Relaxed structures from a DFT study of a Si vacancy near the interface of SiO2 on relaxed Si0.25Ge0.75(001)

They can include metastable forms and reference structures, such as a clean host or a free molecule. Learned potentials proposed many of the starting structures, and made any amorphous part.

A periodic cell (Ge140H8O144Si131, charge +1, net moment 1 μB), relaxed in HSE06:
423
Lattice="11.2212 11.2212 0 -11.2212 11.2212 0 0.0683 0.5976 30.4881" pbc="T T T"
O -0.637 5.592 0.103
O -0.583 16.699 0.11
O -0.046 11.573 0.342
O -0.074 0.304 0.365
O -5.819 9.282 0.446
O 3.58 11.119 0.443
Ge 1.683 7.435 0.481
O 5.368 9.289 0.458
O -7.623 11.092 0.466
Ge -4.539 12.387 0.482
Ge 6.672 12.371 0.466
Ge 1.686 18.62 0.49
Si 4.794 4.829 0.703
Si -4.514 6.373 0.74
Si 4.823 16.028 0.732
Si -4.534 17.602 0.747
Si 0.995 1.47 0.777
Si -1.101 10.4 0.789
Si 10.095 10.365 0.837
Si 0.979 12.751 0.841
Si -1.555 4.508 0.889
Si -1.57 15.696 0.915
Si -5.32 8.366 1.714
Si 5.887 8.377 1.72
Si -8.448 11.593 1.818
Si 2.774 11.612 1.812
Ge 2.913 5.823 1.868
Ge 0.113 8.663 1.946
Ge 5.696 14.138 1.929
Ge -5.545 14.157 1.906
Ge 2.924 17.02 1.878
Ge -2.858 11.412 2.007
Ge 8.346 11.415 2.021
Ge 0.118 19.855 1.962
Ge -0.131 3.04 2.079
Ge -0.174 14.254 2.173
Ge -2.878 5.753 2.33
Ge -2.885 16.985 2.327
Ge 1.475 4.408 3.327
Ge -6.916 7.269 3.278
Ge 4.298 7.278 3.282
Ge -4.142 9.82 3.308
Ge 7.068 9.825 3.324
Ge -9.624 10.023 3.313
Ge 1.594 10.038 3.309
Ge -7.041 12.839 3.32
Ge 4.185 12.834 3.333
Ge -1.342 7.292 3.417
Ge 1.474 15.628 3.355
Ge -1.345 18.504 3.435
Ge -1.497 1.615 3.493
Ge -1.526 12.807 3.541
Ge -4.194 15.414 3.57
Ge 7.041 15.409 3.582
Ge 0.052 0.15 4.731
Ge -5.611 11.316 4.67
Ge 5.607 11.318 4.693
Si 2.847 3.017 4.761
Ge -5.628 5.757 4.777
Ge 0.05 5.796 4.77
Ge 5.586 5.76 4.775
Si -8.29 8.627 4.751
Si -2.726 8.621 4.831
Si 2.923 8.637 4.753
Si 8.491 8.623 4.839
Ge 0.052 11.361 4.752
Si 2.851 14.233 4.778
Ge 0.048 17.016 4.79
Si -2.755 2.949 4.99
Si -2.787 14.169 4.999
Ge 1.453 1.603 6.13
Ge -4.139 7.172 6.145
Ge 1.488 7.231 6.129
Si -6.967 9.985 6.145
Ge 1.451 12.819 6.143
Ge -4.147 18.393 6.147
Ge 1.493 18.457 6.135
Si -1.336 4.394 6.202
Si 4.196 4.379 6.167
Si -1.344 9.986 6.175
Si 4.247 9.985 6.16
Si 9.88 9.999 6.168
Ge -4.222 12.712 6.196
Ge 7.02 12.721 6.196
Si -1.35 15.607 6.203
Si 4.208 15.601 6.177
Ge -5.568 8.607 7.538
Ge 5.65 8.604 7.548
Ge -8.35 11.388 7.543
Ge 0.056 2.997 7.574
Ge -2.735 5.777 7.585
Ge 2.844 5.781 7.568
Ge 0.042 8.603 7.575
Ge -2.739 11.353 7.582
Ge 2.865 11.387 7.561
Ge 8.494 11.361 7.588
Ge -5.621 14.196 7.557
Ge 0.044 14.214 7.575
Ge 5.624 14.207 7.571
Ge -2.744 16.993 7.584
Ge 2.85 17.007 7.571
Ge 0.05 19.838 7.569
Ge -1.353 1.596 9.003
Ge -4.127 4.355 9.013
Ge 1.468 4.367 9.014
Ge -6.973 7.217 8.982
Ge -1.37 7.205 9.024
Ge 4.239 7.207 8.984
Ge -9.737 9.991 9.009
Ge -4.145 9.958 9.002
Ge 1.472 9.977 9.015
Ge 7.079 9.966 8.999
Ge -7.003 12.816 9.018
Ge -1.366 12.806 8.997
Ge 4.221 12.825 9.018
Ge -4.152 15.559 8.99
Ge 1.462 15.592 9.003
Ge -1.373 18.435 9.005
Si -2.695 2.995 10.418
Ge 0.03 5.751 10.419
Si -8.337 8.601 10.408
Si -2.775 8.598 10.414
Si 2.877 8.592 10.412
Ge -11.16 11.401 10.426
Ge -5.562 11.389 10.405
Ge 0.04 11.389 10.425
Ge 5.669 11.403 10.4
Si -8.354 14.224 10.425
Si -2.734 14.196 10.395
Si 2.859 14.238 10.419
Ge -5.59 16.984 10.383
Ge 0.021 16.979 10.399
Ge 5.634 17.003 10.394
Si -2.76 19.829 10.404
Si 4.259 9.989 11.747
Si -1.381 21.208 11.744
Si -1.323 4.341 11.829
Ge -4.169 7.202 11.808
Ge 1.482 7.157 11.787
Si -6.955 9.982 11.773
Si -1.394 9.964 11.752
Ge -9.728 12.847 11.836
Ge -4.122 12.824 11.801
Ge 1.474 12.842 11.812
Ge 7.106 12.853 11.786
Si -6.982 15.599 11.784
Si -1.377 15.565 11.769
Si 4.231 15.618 11.778
Ge -4.177 18.423 11.767
Ge 1.473 18.392 11.761
Ge -0.018 8.553 13.105
Ge -2.769 16.971 13.126
Ge -0.004 19.788 13.095
Ge -2.762 5.731 13.159
Ge 2.878 5.729 13.243
Ge -5.635 8.596 13.237
Ge 5.62 8.614 13.182
Ge -8.287 11.389 13.188
Ge -2.727 11.364 13.199
Ge 2.933 11.402 13.16
Ge 8.527 11.416 13.166
Ge -5.539 14.281 13.182
Ge 0.038 14.261 13.231
Ge 5.674 14.302 13.164
Ge 2.84 16.962 13.222
Ge 0.129 3.042 13.314
Ge 1.422 9.965 14.425
Ge 7.115 9.982 14.542
Ge -1.37 18.336 14.539
Ge 1.42 21.182 14.465
Ge -1.345 7.081 14.568
Ge 4.178 7.225 14.649
Ge -4.085 9.912 14.637
Ge -6.843 12.832 14.62
Ge -1.344 12.794 14.639
Ge 4.359 12.852 14.581
Ge 9.873 12.857 14.646
Ge 1.468 15.583 14.747
Ge -4.221 15.73 14.673
Ge 7.017 15.704 14.684
Ge 4.122 18.444 14.682
Ge 1.611 4.363 14.873
Si 2.685 8.614 15.936
Si -2.675 19.826 15.869
Si -2.684 8.487 15.981
Ge 0.123 11.338 15.976
Ge 5.79 11.399 15.989
Si -2.73 14.337 15.955
Si 8.449 14.273 15.988
Si 2.641 19.823 16.018
Ge 0.106 22.595 15.953
Ge 5.643 5.999 16.146
Ge -5.526 11.334 16.072
Si 2.91 14.109 16.054
Ge 0.015 17.061 16.131
Ge 5.573 17.159 16.142
Ge 0.059 5.818 16.165
Si -8.123 14.069 16.235
Ge 3.809 10.394 17.018
Si -0.88 9.494 17.117
Si 2.086 12.094 17.131
Si -3.763 12.631 17.107
Si -0.913 20.781 17.118
Ge -7.512 10.389 17.173
Si -9.209 12.124 17.189
Si 0.86 7.831 17.273
Si 7.24 12.813 17.336
Si 0.761 19.057 17.322
Si 7.122 7.488 17.369
Si 4.286 15.537 17.385
Ge -1.306 4.226 17.502
Si -4.183 7.382 17.468
Ge -1.273 15.441 17.505
H -0.31 3.165 17.994
H -0.286 14.366 17.973
O -2.759 12.136 18.267
O 8.446 12.196 18.296
Si -6.979 14.662 18.34
O -3.287 17.678 18.303
O -3.549 6.228 18.411
O 6.492 8.618 18.384
O -4.738 8.541 18.508
H 3.999 10.045 18.488
Si 5.572 13.914 18.536
O 3.325 16.334 18.494
O -1.34 9.924 18.646
H -7.247 10.078 18.641
O -1.388 21.191 18.642
O 1.912 12.019 18.789
O -9.584 12.093 18.816
O 3.168 4.553 18.877
O 1.038 7.677 18.92
O 4.413 12.823 18.945
O -5.496 14.974 19.009
O 0.819 18.886 18.971
O -7.297 13.259 19.122
Si -2.356 5.515 19.23
Si -2.417 16.673 19.198
Si -2.201 11.06 19.385
Si 8.974 11.122 19.384
O 0.739 5.194 19.689
O -1.335 6.689 19.717
Si 2.988 12.809 19.71
O 0.926 16.402 19.651
O 2.34 14.265 19.804
Si 2.428 15.846 19.752
Si 6.623 9.204 19.889
Si -8.644 12.829 19.909
O 6.226 14.431 19.921
Si 0.262 6.718 19.965
Si -4.587 9.189 19.989
O -3.552 10.432 20.001
O 7.631 10.455 19.999
O -1.339 17.572 20.012
Si 2.091 4.443 20.088
Si 0.258 17.818 20.054
O -3.41 15.91 20.234
O 1.761 2.909 20.41
O 5.157 9.663 20.421
O -3.031 4.819 20.534
O -6.033 9.71 20.532
O -1.246 11.821 20.45
O 9.92 11.817 20.514
Si -4.956 15.491 20.486
O 7.161 8.049 20.9
O -5.931 16.709 20.897
Si 6.743 15.482 21.011
O -4.049 8.103 21.071
O 5.64 16.656 21.119
O 3.759 7.551 21.183
O -8.142 12.02 21.185
O 3.265 12.255 21.183
O 3.041 16.316 21.155
O 4.001 18.713 21.219
O 2.724 5.124 21.394
O 0.61 7.114 21.477
O 0.661 18.27 21.541
Si 4.009 6.043 21.696
Si -6.835 8.967 21.746
Si 4.358 8.974 21.658
O -4.991 14.455 21.744
Si 4.25 17.198 21.714
Si -0.598 11.435 21.901
Si 10.469 11.413 21.994
O -1.109 9.927 22.145
O 1.007 11.449 22.065
O -8.173 9.71 22.238
O 3.145 9.867 22.196
O -10.368 11.357 22.244
O -1.271 21.122 22.186
Si -8.766 11.211 22.429
Si 2.596 11.379 22.353
O 6.89 14.683 22.39
Si 6.905 7.95 22.496
Si -4.289 8.108 22.68
O 5.486 8.691 22.805
O -4.327 17.627 22.924
Si 0.376 6.794 23.037
O -5.745 8.791 22.951
O -1.166 12.446 23.002
O 9.817 12.4 23.084
Si 0.421 18.023 23.117
O -4.224 6.592 23.205
O 4.137 6.019 23.304
Si -4.869 14.151 23.349
O 4.2 17.109 23.32
O -0.234 5.334 23.357
O 8.058 8.612 23.367
O -3.167 8.964 23.436
O -0.35 16.627 23.384
Si -1.571 9.135 23.467
Si -1.643 20.29 23.506
O -0.779 7.763 23.561
O -3.526 13.312 23.625
O -0.558 19.141 23.718
O 3.071 11.902 23.804
O -6.072 13.186 23.808
O 1.751 6.988 23.852
O -8.24 11.747 23.858
Si 6.541 14.289 23.913
O 1.829 18.104 23.888
O 5.159 13.477 24.039
Si -2.028 13.137 24.166
O -4.869 15.507 24.256
Si 9.28 13.118 24.427
O 7.679 13.272 24.423
Si -4.232 16.999 24.412
O -1.304 3.351 24.498
Si 3.076 6.334 24.494
O -1.399 14.56 24.493
Si 3.179 17.496 24.516
Si -1.084 4.914 24.673
Si -4.049 5.933 24.676
O 6.481 15.688 24.741
Si -1.227 16.134 24.654
O -1.186 9.918 24.779
Si -7.148 12.504 24.795
O -2.667 16.854 24.787
O -1.634 21.191 24.807
O -2.469 5.719 24.879
Si 4.079 12.605 24.866
O 2.776 4.963 25.275
O 2.851 16.169 25.35
O 6.28 6.81 25.463
O 3.727 7.393 25.515
O -1.956 12.259 25.528
O 3.895 18.584 25.468
O -7.912 13.663 25.599
O -4.709 6.987 25.727
O 9.703 12.325 25.768
O 3.202 13.619 25.758
O -6.47 11.527 25.911
O 4.794 11.565 25.895
O -0.221 5.188 26.004
Si 10.153 10.802 26.025
Si -1.102 10.961 25.965
O -0.375 16.424 25.987
O 0.549 21.919 26.108
O 0.477 11.267 26.164
Si 3.257 3.858 26.34
Si 5.103 7.549 26.35
Si 3.263 15.069 26.443
Si -6.057 7.568 26.453
O 5.174 9.127 26.756
O -6.029 9.13 26.883
O -6.549 15.464 27.017
Si 4.465 10.552 27.135
O 4.709 15.366 27.091
O 2.839 10.48 27.196
Si -6.739 10.56 27.2
O -1.681 10.267 27.307
O -8.348 10.419 27.339
O 9.536 10.179 27.381
Si -9.839 10.986 27.471
Si 1.41 11.164 27.484
O 2.229 3.77 27.557
Si -0.458 5.095 27.59
Si -0.513 16.307 27.581
O 5.071 6.732 27.745
O -9.939 12.566 27.743
O 2.245 15.124 27.671
O 4.996 17.9 27.793
O -1.956 5.597 27.961
O 1.515 12.655 28.049
O -2.005 16.786 27.989
O -0.244 3.568 28.122
O -0.235 14.783 28.102
Si -5.973 16.405 28.193
Si 5.269 16.361 28.227
O 0.568 17.326 28.24
Si 1.192 2.833 28.335
O 0.615 6.1 28.282
O 6.838 15.989 28.335
O -4.428 15.959 28.364
Si 1.234 14.174 28.465
Si -0.918 9.76 28.639
O 0.631 10.242 28.561
O -6.217 11.15 28.638
O 4.956 11.079 28.614
Si -0.936 20.927 28.728
O 0.616 21.421 28.663
O -0.859 8.169 28.85
O -0.893 19.34 28.955
Si -3.12 5.443 29.067
Si -3.162 16.635 29.096
Si 0.194 7.098 29.491
Si 0.195 18.262 29.513
O 4.509 5.021 29.624
O -3.669 6.833 29.744
H -3.786 13.534 29.723
H 7.437 13.546 29.726
O 4.563 16.167 29.667
O -3.693 18.039 29.754
O 1.584 2.783 29.895
O -1.682 10.425 29.892
O 9.494 10.383 29.954
O 1.519 14.245 30.046
Si 5.075 11.306 30.244
O -2.526 4.487 30.253
Si -6.116 11.318 30.273
O -2.561 15.688 30.287
H 2.76 9.047 30.429
H 2.755 20.234 30.43

A periodic cell (Ge140H8O144Si131), relaxed in HSE06:
423
Lattice="11.2212 11.2212 0 -11.2212 11.2212 0 0.0683 0.5976 30.4881" pbc="T T T"
O -0.642 5.596 0.101
O -0.593 16.715 0.109
O -0.047 11.572 0.342
O -0.075 0.307 0.362
O -5.819 9.284 0.44
O 3.579 11.119 0.444
Ge 1.682 7.436 0.484
O 5.369 9.29 0.457
O -7.623 11.095 0.46
Ge -4.538 12.388 0.482
Ge 6.672 12.375 0.47
Ge 1.684 18.624 0.493
Si 4.796 4.83 0.702
Si -4.514 6.376 0.741
Si 4.822 16.033 0.731
Si -4.533 17.603 0.746
Si 0.994 1.473 0.776
Si -1.1 10.4 0.797
Si 10.094 10.367 0.834
Si 0.981 12.75 0.838
Si -1.557 4.511 0.89
Si -1.571 15.701 0.914
Si -5.322 8.37 1.712
Si 5.887 8.378 1.721
Si -8.448 11.594 1.815
Si 2.773 11.612 1.815
Ge 2.914 5.822 1.869
Ge 5.693 14.142 1.93
Ge -5.545 14.158 1.907
Ge 2.924 17.023 1.88
Ge 0.113 8.663 1.952
Ge -2.858 11.414 2.011
Ge 8.346 11.415 2.022
Ge 0.114 19.858 1.964
Ge -0.132 3.042 2.079
Ge -0.172 14.257 2.166
Ge -2.879 5.754 2.332
Ge -2.887 16.985 2.329
Ge 1.475 4.408 3.329
Ge -6.914 7.272 3.28
Ge 4.299 7.277 3.283
Ge -4.143 9.822 3.309
Ge 7.067 9.826 3.325
Ge -9.625 10.026 3.314
Ge 1.595 10.038 3.313
Ge -7.042 12.839 3.319
Ge 4.184 12.834 3.334
Ge -1.343 7.291 3.421
Ge 1.474 15.63 3.357
Ge -1.347 18.504 3.437
Ge -1.497 1.616 3.494
Ge -1.523 12.812 3.541
Ge -4.196 15.415 3.572
Ge 7.039 15.411 3.584
Ge 0.051 0.151 4.734
Ge -5.612 11.318 4.673
Ge 5.606 11.318 4.696
Si 2.846 3.016 4.762
Ge -5.629 5.758 4.783
Ge 0.05 5.796 4.774
Ge 5.585 5.76 4.778
Si -8.292 8.629 4.753
Si -2.728 8.622 4.834
Si 2.923 8.636 4.755
Si 8.489 8.623 4.841
Ge 0.051 11.363 4.754
Si 2.849 14.233 4.78
Ge 0.047 17.017 4.793
Si -2.757 2.948 4.992
Si -2.786 14.169 5.001
Ge 1.452 1.603 6.134
Ge 1.489 7.231 6.134
Si -6.968 9.986 6.147
Ge 1.45 12.82 6.148
Ge 1.491 18.457 6.138
Si -1.337 4.393 6.204
Si 4.195 4.378 6.169
Ge -4.139 7.173 6.15
Si -1.346 9.986 6.178
Si 4.247 9.983 6.163
Si 9.878 9.998 6.17
Ge -4.222 12.714 6.199
Ge 7.02 12.72 6.2
Si -1.351 15.608 6.206
Si 4.205 15.6 6.18
Ge -4.148 18.393 6.152
Ge -5.57 8.609 7.542
Ge -8.351 11.389 7.548
Ge 0.055 2.997 7.578
Ge -2.735 5.776 7.59
Ge 2.845 5.781 7.573
Ge 0.042 8.603 7.578
Ge 5.648 8.602 7.553
Ge -2.74 11.353 7.586
Ge 2.864 11.385 7.564
Ge 8.491 11.357 7.593
Ge -5.621 14.197 7.562
Ge 0.041 14.213 7.58
Ge 5.619 14.203 7.575
Ge -2.747 16.992 7.59
Ge 2.846 17.004 7.575
Ge 0.046 19.835 7.573
Ge -1.354 1.594 9.004
Ge -4.13 4.353 9.014
Ge 1.469 4.365 9.02
Ge -6.976 7.216 8.983
Ge -1.366 7.202 9.031
Ge 4.24 7.203 8.992
Ge -9.74 9.99 9.011
Ge -4.147 9.96 9.007
Ge 1.473 9.974 9.02
Ge 7.079 9.96 9.006
Ge -7.004 12.817 9.023
Ge -1.37 12.807 9.003
Ge 4.222 12.816 9.026
Ge -4.157 15.561 8.999
Ge 1.456 15.591 9.01
Ge -1.377 18.434 9.013
Si -2.701 2.992 10.417
Ge 0.036 5.751 10.429
Si -8.341 8.599 10.408
Si -2.775 8.597 10.415
Si 2.877 8.588 10.418
Ge -11.163 11.399 10.43
Ge -5.561 11.393 10.413
Ge 0.038 11.388 10.427
Ge 5.664 11.389 10.413
Si -8.351 14.226 10.433
Si -2.738 14.196 10.402
Si 2.855 14.232 10.42
Ge -5.591 16.984 10.399
Ge 0.011 16.974 10.409
Ge 5.632 17.002 10.395
Si -2.768 19.821 10.414
Si -1.384 21.205 11.744
Si -1.327 4.336 11.825
Ge 1.496 7.149 11.801
Ge -4.171 7.202 11.808
Si -6.96 9.982 11.771
Si -1.395 9.964 11.755
Si 4.267 9.965 11.768
Ge -9.73 12.845 11.837
Ge -4.132 12.835 11.815
Ge 1.472 12.838 11.818
Ge 7.107 12.845 11.787
Si -6.983 15.598 11.8
Si -1.395 15.569 11.786
Si 4.228 15.614 11.777
Ge -4.179 18.42 11.789
Ge 1.467 18.392 11.762
Ge -0.014 8.552 13.102
Ge -0.014 19.781 13.098
Ge -2.761 5.731 13.156
Ge -5.637 8.598 13.235
Ge 5.595 8.574 13.225
Ge -8.287 11.39 13.19
Ge -2.729 11.367 13.198
Ge 2.933 11.393 13.157
Ge 8.521 11.406 13.172
Ge -5.527 14.303 13.21
Ge 0.03 14.258 13.231
Ge 5.672 14.296 13.161
Ge -2.801 16.945 13.162
Ge 2.834 16.958 13.219
Ge 0.122 3.041 13.311
Ge 2.904 5.745 13.273
Ge 1.432 9.953 14.428
Ge 7.117 9.961 14.54
Ge -1.389 18.338 14.538
Ge 1.414 21.18 14.456
Ge -1.341 7.081 14.565
Ge -4.093 9.921 14.637
Ge -6.856 12.846 14.618
Ge -1.353 12.796 14.646
Ge 4.358 12.846 14.578
Ge 9.875 12.845 14.644
Ge 1.459 15.582 14.745
Ge 7.019 15.699 14.678
Ge -4.281 15.785 14.745
Ge 4.118 18.442 14.673
Ge 4.25 7.146 14.75
Ge 1.611 4.354 14.859
Si 2.703 8.59 15.924
Si -2.747 14.35 15.941
Si -2.719 19.787 15.894
Si -2.681 8.493 15.969
Ge 0.126 11.336 15.966
Ge 5.788 11.387 15.979
Si 2.906 14.107 16.045
Si 8.452 14.268 15.983
Si 2.635 19.82 16.006
Ge 0.091 22.569 15.958
Ge -5.533 11.346 16.069
Ge 0.002 17.058 16.124
Ge 5.573 17.158 16.129
Ge 0.067 5.816 16.158
Si -8.16 14.058 16.235
Ge 5.454 5.772 16.426
Ge 3.804 10.385 17.009
Si -0.874 9.494 17.108
Si 2.087 12.089 17.123
Si -3.759 12.637 17.103
Si -0.943 20.755 17.104
Ge -7.521 10.386 17.158
Si -9.222 12.116 17.175
Si 7.035 7.415 17.336
Si 0.869 7.834 17.265
Si 7.236 12.806 17.322
Si 0.754 19.054 17.307
Si -4.175 7.38 17.45
Si 4.286 15.535 17.372
Ge -1.302 4.227 17.495
Ge -1.286 15.439 17.502
H -0.309 3.169 17.995
H -0.29 14.369 17.968
O -2.761 12.137 18.269
O 8.439 12.185 18.281
Si -6.942 14.795 18.252
O -3.278 17.692 18.299
O -3.545 6.229 18.399
O 6.459 8.594 18.36
O -4.727 8.542 18.489
H 3.993 10.053 18.483
Si 5.574 13.916 18.522
O 3.331 16.331 18.489
O -1.327 9.931 18.64
H -7.255 10.068 18.625
O -1.377 21.187 18.637
O 1.914 12.021 18.784
O -9.553 12.099 18.813
O 3.189 4.64 18.87
O 1.034 7.693 18.917
O 4.415 12.829 18.943
O -7.288 13.353 19.023
O -5.469 14.987 19.027
O 0.832 18.889 18.959
Si -2.351 5.519 19.22
Si -2.417 16.689 19.192
Si -2.193 11.062 19.379
Si 8.969 11.11 19.366
O 0.93 16.406 19.646
O 0.746 5.212 19.696
O -1.335 6.696 19.715
Si 2.99 12.812 19.702
Si 2.43 15.848 19.745
O 2.34 14.267 19.804
Si 6.613 9.184 19.852
Si -8.586 12.882 19.851
O 6.225 14.445 19.905
Si 0.262 6.733 19.961
Si -4.575 9.184 19.97
O -3.534 10.42 20.002
O 7.629 10.432 19.975
O -1.33 17.583 20.006
Si 0.264 17.825 20.041
Si 2.117 4.476 20.07
O -3.388 15.929 20.255
O 1.791 2.938 20.373
O 5.158 9.665 20.408
O -3.032 4.83 20.527
O -6.02 9.71 20.507
O -1.242 11.822 20.453
O 9.904 11.824 20.498
Si -4.936 15.501 20.49
O 7.148 8.036 20.876
O -5.911 16.718 20.919
Si 6.74 15.496 20.994
O -4.052 8.088 21.052
O -8.068 12.079 21.137
O 3.041 16.32 21.149
O 5.638 16.671 21.104
O 3.765 7.557 21.192
O 3.267 12.261 21.179
O 3.989 18.725 21.215
O 2.731 5.138 21.4
O 0.602 7.14 21.475
O 0.671 18.278 21.53
Si 4.022 6.048 21.699
Si -6.831 8.982 21.721
Si 4.369 8.982 21.651
Si 4.247 17.209 21.703
O -4.962 14.47 21.757
Si -0.593 11.441 21.902
Si 10.505 11.441 21.96
O 1.012 11.453 22.068
O -8.157 9.756 22.193
O -1.103 9.933 22.154
O 3.156 9.874 22.196
O -10.325 11.431 22.167
O -1.189 21.141 22.183
Si 2.603 11.384 22.348
Si -8.725 11.271 22.364
O 6.879 14.696 22.376
Si 6.918 7.969 22.474
Si -4.294 8.101 22.659
O 5.501 8.707 22.798
O -5.744 8.796 22.93
O -4.3 17.655 22.936
Si 0.388 6.812 23.035
O -1.157 12.45 23.008
O 9.856 12.415 23.068
Si 0.432 18.034 23.105
O -4.235 6.588 23.197
O 4.153 6.023 23.31
O 8.081 8.66 23.309
O 4.203 17.115 23.311
O -0.227 5.353 23.353
O -3.165 8.945 23.415
Si -4.846 14.173 23.357
O -0.327 16.634 23.382
Si -1.574 9.138 23.468
Si -1.617 20.31 23.484
O -0.752 7.785 23.586
O -3.514 13.318 23.647
O -0.556 19.141 23.711
O 1.767 6.997 23.846
O -8.22 11.784 23.814
O 3.077 11.909 23.801
O -6.055 13.218 23.825
Si 6.551 14.291 23.898
O 1.839 18.122 23.88
O 5.172 13.475 24.039
Si -2.011 13.15 24.173
O -4.838 15.528 24.267
Si 9.299 13.127 24.404
O 7.696 13.272 24.388
Si -4.208 17.022 24.417
O -1.3 3.366 24.489
Si 3.089 6.342 24.492
O -1.385 14.577 24.486
Si 3.184 17.506 24.506
Si -1.079 4.929 24.665
Si -4.047 5.936 24.668
O 6.497 15.684 24.739
Si -1.208 16.15 24.652
O -1.243 9.931 24.789
Si -7.144 12.523 24.782
O -2.642 16.88 24.794
O -1.626 21.194 24.799
O -2.464 5.735 24.868
Si 4.085 12.61 24.862
O 2.779 4.976 25.279
O 2.852 16.18 25.344
O 6.301 6.827 25.474
O 3.74 7.401 25.515
O -1.925 12.29 25.547
O 3.901 18.59 25.462
O -7.918 13.67 25.597
O -4.705 6.988 25.722
O 9.714 12.335 25.749
O 3.21 13.63 25.75
O -6.479 11.533 25.898
O 4.794 11.571 25.898
O -0.222 5.198 26.001
Si 10.16 10.811 26.013
Si -1.103 10.968 25.971
O -0.358 16.431 25.989
O 0.556 21.928 26.101
O 0.486 11.231 26.152
Si 3.258 3.866 26.338
Si -6.051 7.576 26.446
Si 5.114 7.557 26.352
Si 3.264 15.08 26.435
O 5.184 9.134 26.762
O -6.023 9.14 26.872
O -6.546 15.465 27.016
Si 4.47 10.557 27.138
O 4.708 15.382 27.087
O 2.845 10.477 27.203
Si -6.737 10.568 27.19
O -1.681 10.286 27.32
O -8.345 10.421 27.335
O 9.541 10.196 27.373
Si -9.835 10.993 27.465
Si 1.412 11.157 27.479
O 2.232 3.779 27.558
Si -0.458 5.1 27.586
Si -0.507 16.314 27.581
O 5.075 6.735 27.745
O -9.933 12.573 27.738
O 2.245 15.125 27.663
O 5.002 17.913 27.79
O -1.957 5.599 27.959
O 1.504 12.657 28.021
O -2 16.792 27.986
O -0.242 3.571 28.115
O -0.234 14.788 28.103
Si -5.969 16.408 28.191
Si 5.269 16.373 28.224
O 0.573 17.329 28.247
Si 1.194 2.839 28.332
O 0.614 6.103 28.282
O 6.837 15.996 28.335
O -4.423 15.964 28.359
Si 1.234 14.173 28.456
Si -0.916 9.766 28.646
O 0.634 10.248 28.567
O 4.96 11.087 28.616
O -6.215 11.155 28.63
Si -0.934 20.937 28.719
O 0.619 21.43 28.658
O -0.857 8.173 28.845
O -0.888 19.349 28.941
Si -3.119 5.447 29.068
Si -3.158 16.639 29.093
Si 0.193 7.101 29.491
Si 0.194 18.272 29.514
O -6.708 16.242 29.621
O -3.667 6.837 29.745
H -3.785 13.536 29.722
H 7.434 13.547 29.726
O 4.561 16.178 29.663
O -3.691 18.042 29.752
O 1.581 2.787 29.893
O -1.681 10.421 29.902
O 9.496 10.387 29.948
O 1.526 14.231 30.036
Si 5.077 11.309 30.248
O -2.526 4.488 30.251
Si -6.116 11.321 30.268
O -2.557 15.691 30.282
H 2.757 9.047 30.429
H 2.752 20.239 30.431
